DFT results

SevenNet-l3i5 (machine-learned potential) predicts that Ni2 Si1 V1 in P2<sub>1</sub>/m, #11 has a lowest zone-centre optic mode frequency (negative when imaginary) of 69.92 1/cm.
PET-OMat-S (machine-learned potential) predicts that O5 Pt2 Y2 in P4<sub>2</sub>/m, #84 has a lowest zone-centre optic mode frequency (negative when imaginary) of 96.13 1/cm.
MACE-MPA-0 (machine-learned potential) predicts that Co1 Cu6 in C2/m, #12 has a lowest zone-centre optic mode frequency (negative when imaginary) of 101.8 1/cm.
PBEsol gives Bi5 In1 Mg2 in I4/mmm, #139 a lowest zone-centre optic mode frequency (negative when imaginary) of -49.42 1/cm.
r2SCAN+D3(BJ) gives C<sub>6</sub>H<sub>14</sub>N<sub>4</sub>O<sub>4</sub>Te<sub>2</sub> in P-1, #2 (at 1 GPa) a lowest zone-centre optic mode frequency (negative when imaginary) of 45.62 1/cm.
PBEsol gives Na3ClBr2 in P-3m1 a lowest zone-centre optic mode frequency (negative when imaginary) of 61.49 1/cm, an average electronic part of the relative permittivity of 2.823, a long-wavelength index of refraction (isotropic average) of 1.680 and a n<sub>e</sub> − n<sub>o</sub> of -0.005.
r2SCAN gives Cd1 Ir2 Nd1 in Pmma, #51 a lowest zone-centre optic mode frequency (negative when imaginary) of 39.74 1/cm.
PBEsol gives SrTlO6Br in P312 a lowest zone-centre optic mode frequency (negative when imaginary) of 31.65 1/cm.
PBEsol gives GaAl4BAs6 in P3m1 a lowest zone-centre optic mode frequency (negative when imaginary) of 41.80 1/cm.
MACE-MPA-0 (machine-learned potential) gives Co1 Fe2 Zn1 in P4mm, #99 a lowest zone-centre optic mode frequency (negative when imaginary) of 164.6 1/cm.
PET-MAD-S 1.6 (machine-learned potential) predicts that Cd4ZnS5 in R3m has a lowest zone-centre optic mode frequency (negative when imaginary) of 28.04 1/cm.
HSE06 gives Ta4RhSn in I422 a lowest zone-centre optic mode frequency (negative when imaginary) of 33.95 1/cm.
rVV10 gives Cu2 I6 Te1 in R-3, #148 a lowest zone-centre optic mode frequency (negative when imaginary) of 30.56 1/cm.
PBEsol predicts that MoZn4Cd2 in I4/mmm has a lowest zone-centre optic mode frequency (negative when imaginary) of 51.63 1/cm.
r2SCAN predicts that B1 N4 Sc2 Y1 in Pmmm, #47 has a lowest zone-centre optic mode frequency (negative when imaginary) of -620.4 1/cm.
MACE-MPA-0 (machine-learned potential) predicts that Fe1 In5 Ni4 in P4/mmm, #123 has a lowest zone-centre optic mode frequency (negative when imaginary) of 49.23 1/cm.